Simulation summary

Calculations on a sheet of WMoTe4 (Pmmn) (1 layer) with HSE06@PBE yield a CBM depth below vacuum of 3.3 eV.
Calculations on the (100) facet of argutite (GeO₂) (film thickness 6.7 Å) with GGA-PBE yield a CBM depth below vacuum of 6.3 eV.
With GGA-PBEsol, we obtain for the (11-20) surface of LuF3 (P-3m1) (5.8 Å film) a CBM depth below vacuum of 1.8 eV.
With HSEsol, we obtain for the (10-10) surface of wurtzite InN (P63mc) (9.2 Å film) a CBM depth below vacuum of 4.8 eV. Measurements on InN (P63mc) find an electron affinity of 5.8 eV (approximate).
Calculations on a sheet of 4H-SnS₂ (1 monolayer) with rSCAN yield a CBM depth below vacuum of 5.3 eV. In the lab, SnS2 (P-3m1) shows an electron affinity of 4.16 eV (single crystal, 300 K, slight surface contamination, possible band bending, XPS and IPES).
With HSE06@PBE, we obtain for the (11-20) surface of Zn2SSe (P3m1) (5.9 Å film) a CBM depth below vacuum of 3.4 eV.
With DFT-LDA, we obtain for the (0001) facet of GaInO₃ (R3̄, rhombohedral) (film thickness 18.8 Å) a CBM depth below vacuum of 4.8 eV.
Calculations on the (010) facet of baddeleyite (ZrO₂) (film thickness 5.2 Å) with GGA-PBE yield a CBM depth below vacuum of 1.5 eV. Measurements on ZrO2 (phase not stated) find an electron affinity of 2.5 eV.